Calculated properties

compound, system, method, remark, common logarithm of the rate coefficient in s⁻¹ for reaction from the adsorbed state at T = 100 °C
low-cristobalite SiO2(101) carrying 4.9 single (Q³) SiOH groups per 100 Å², "reaction O-H* + AlH3(NEtMe2) → O-AlH2(NEtMe2)* + H2 (first ligand exchange), in-plane supercell area of 1.63 nm²", transition-state theory on RPBE//r²SCAN+rVV10, r2SCAN+rVV10 missed its lab check on barriers, 3.6